* monolayer MoS2, one impact of a neutral 25 eV Ar atom, normal incidence (polar angle 0°), impact parameter 0.1 Å to the highest atom (S), 0.10 Å to top S and 1.73 Å to Mo 1.6 Å below the top, slab temperature 0 K: r²SCAN molecular dynamics (remark: not checked against measurements; one trajectory, not a mean) number of the slab's bonds left broken (between the atoms that remain, after relaxing) 0.00, number of new bonds in the slab (between the atoms that remain, after relaxing) 0.00
* GaN(0001) at an Cl coverage of 3/4 relative to the outermost Ga atoms, one impact of a neutral 50 eV Ar atom, normal incidence, aimed 0.1 Å from the highest atom (Cl), path passing 0.13 Å from Cl 2.1 Å above the top and 0.40 Å from Ga at the top, slab at 0 K: r²SCAN molecular dynamics (remark: not checked against measurements; one trajectory, not a mean) number of the slab's bonds left broken (between the atoms that remain, after relaxing) 6, number of new bonds in the slab (between the atoms that remain, after relaxing) 3
* free sheet of graphene, one impact of a neutral 50 eV Ar atom, polar angle 0°, aim offset 0.1 Å from the middle of the largest open gap between the top atoms, incoming line 1.32 Å from C (top) and 1.36 Å from C (top), 0 K substrate: r²SCAN molecular dynamics (remark: not checked against measurements; one trajectory, not a mean) number of the slab's bonds left broken 0.00
* bare amorphous InGaZnO4, one impact of a neutral 25 eV Ar atom, impacting along the normal, with in-plane distances of 0.86 Å from O (2.0 Å below the surface top) and 1.02 Å from Zn (2.0 Å below the surface top), at 0 K: r²SCAN molecular dynamics (remark: not checked against measurements; one trajectory, not a mean; a learned potential made the glass) number of the slab's bonds left broken (between the atoms that remain, after relaxing) 5, number of new bonds in the slab (between the atoms that remain, after relaxing) 9
* Mo(110) + 0.5 ML O (3-fold hollow, 2×1), one impact of a neutral 50 eV Ar atom, along the normal, straight-in line passing 0.72 Å from O (z = +1.1 Å) and 0.97 Å from Mo (z = −0.1 Å), z from the top, slab at 0 K: r²SCAN molecular dynamics (remark: not checked against measurements; one trajectory, not a mean) number of the slab's bonds left broken (between the atoms that remain, after relaxing) 1, number of new bonds in the slab (between the atoms that remain, after relaxing) 1
* rearranged form of amorphous Al2O3 with F, one impact of a neutral 35 eV Ar atom, incident along the normal, aimed at a point 0.1 Å from the highest Al atom, on a line that passes 0.84 Å from F 1.3 Å above the top and 0.10 Å from Al at the top, slab at 0 K: r²SCAN molecular dynamics (remark: not checked against measurements; one trajectory, not a mean; a learned potential made the glass) number of the slab's bonds left broken (between the atoms that remain, after relaxing) 4, number of new bonds in the slab (between the atoms that remain, after relaxing) 6
* clean (111) surface of copper, one impact of a neutral 25 eV F atom, normal incidence, impact line 0.71 Å from one top Cu atom and 1.90 Å from another top Cu atom, slab at 0 K: PBEsol molecular dynamics (remark: not checked against measurements; one trajectory, not a mean) number of the slab's bonds left broken 0.00